DFT results

film of ZrSiSe(001) (P4/nmm) on Cu(110) (Fm$\bar{3}$m), lattice match 4 by r2SCAN+rVV10 => work of separation 1.40 J/m², shortest distance across 2.30 Å, contact potential 0.389 eV
Pnnm RuP2(010) on R-3c AlF3(10-11) by r2SCAN+rVV10 => work of separation 0.847 J/m², shortest distance across 2.21 Å, interface dipole -2.15 eV